Formula  System  Theory  Remark  d(Zr–Si) for the 3 closest Si neighboring Zr or its starting site [angstrom]  Longitudinal force constant between Zr and each of the 3 nearest Si atoms neighboring it or its starting site [eV/Å²]  Zr–Si distance (4th nearest Si among the neighbors of Zr and of its original site) [angstrom]  k_stretch(Zr–Si) for the 4th closest Si to Zr among those adjacent to it or to its initial site [eV/Å²]  Zr–Si distance (5th to 7th nearest Si among the neighbors of Zr and of its initial site) [angstrom]  Zr–Si bond-stretching force constant (5th to 7th closest Si atoms among the neighbours of Zr and of its original site) [eV/Å²]
c-Si  Zr substitutional, charge q = 0, with off-site relaxation of Zr  DFT-PBEsol  from a small supercell, whose images affect the defect strongly  2.54  8.9  2.88  2.7  3.05  1.3